First-principles data

Hf3Ag2AuZn6 [Immm] by DFT-LDA (remark: doubtful: it includes the strain energy of another functional's geometry) → ΔHf -0.17 eV/atom